Simulation summary

r2SCAN+rVV10 predicts that methoxo(methyl)bis(methylcyclopentadienyl)hafnium adsorbed on a full inhibitor layer of ethanol (bound by EtOH → C2H5O* + ½ H2; 6.7 per nm²) on bare W(110) (1.48 nm² cell) has a smallest separation between an Hf atom of the molecule and an H atom of an inhibitor of 3.35 Å, a height of the precursor's Hf relative to the undisturbed layer's topmost non-H atom of 3.3 Å and a Q_Bader(adsorbate) of 0.00 e.